Calculated properties

* orthorhombic Sn8AuPt (space group C222): SevenNet-0 (machine-learned potential) shear modulus (Hill average) 8.61 GPa, Young's modulus (Hill average) 24.51 GPa